DFT results

compound; case; functional; nearest-neighbour distance from the molecule's C to surface Mo [Å]; nearest-neighbour distance from the molecule's Ru to surface Mo [Å]; z(Ru, precursor) − z(top heavy atom, undisturbed layer) [Å]; sum of the Bader net atomic charges over the adsorbed molecule [e]
bare Mo(110) slab; "bis(ethylcyclopentadienyl)ruthenium adsorbed on a full inhibitor layer of (dimethylamino)trimethylsilane (bound by SiMe3(NMe2) → SiC5H14N* + ½ H2; 2.0 per nm²), less one molecule per cell,, 1.54 nm² supercell"; r2SCAN+rVV10; 2.33; 2.35; -2.9; -1.54